r2SCAN+U predicts that Cu$_2$CoO$_4$ (space group Fd$\bar{3}$m, #227) has a net magnetic moment μ of 0.1 μ_B/atom.
HSE gives ZnSiN2 (space group Pmc21) a formation energy from the elements of -0.8 eV atom⁻¹.
r2SCAN+rVV10 predicts that YNbSi (space group P4/nmm, #129) has a net magnetic moment μ of 0.2 μ_B/atom.
In the lab, PrZn11 (I41/amd) shows a density of 7.35 g/cm³ (BaCd11 type, X-ray density, X-ray powder diffraction). r²SCAN gives PrZn11 (space group I41/amd) a mass density of 7.65 g cm⁻³, a formation energy with respect to competing phases of -3 meV/atom and an electronic DOS g(E$_F$) of 0.23 per eV per atom.
G0W0 from r2SCAN gives CaC$_2$ (space group I4/mmm, #139) a calculated E$_g$^G₀W₀ of 3.51 eV.
Experiment gives BeSiN2 (Pna21) a density of 3.24 g/cm³ (298 K, X-ray). HSE06+D3 gives orthorhombic BeSiN$_2$ a calculated minimum direct band gap of 6.65 eV and a mass density of 3.34 g cm⁻³.
r²SCAN gives Sc$_{11}$Cu$_4$In$_9$ (space group Cmmm, #65) a mass density of 6.02 g cm⁻³, a formation energy with respect to competing phases of 6 meV/atom, an atomisation energy per atom of 3.89 eV atom⁻¹ and an electronic DOS g(E$_F$) of 0.55 per eV per atom.
r²SCAN gives Hg3(BO3)(PO4) (space group Pna21) a mass density of 7.70 g cm⁻³, a formation energy with respect to competing phases of 34 meV/atom and an atomisation energy per atom of 4.02 eV atom⁻¹.
HSE gives ordered GeTe$_{0.25}$S$_{0.75}$ (space group Pmn2$_1$, #31) a calculated band gap of 1.0 eV.
r2SCAN, against HSE06's band edges gives interstitial hydrogen in CuZn$_2$AlSe$_4$ (space group I$\bar{4}$2m, #121) a donor level below the CBM of 0.96 eV, a deepest defect level measured from the nearest band edge of 0.96 eV, an acceptor CTL w.r.t. VBM of 1.29 eV and a formation energy of H_i⁺ at the VBM of 0.86 eV.
r²SCAN predicts that LaOs$_2$Si$_2$ (space group I4/mmm, #139) has a net magnetic moment μ of 0.0 μ_B/atom.
r2SCAN+rVV10 predicts that ThOsB$_4$(221) (space group Cmmm, #65) has a surface energy per unit area of 2.3 J m-2.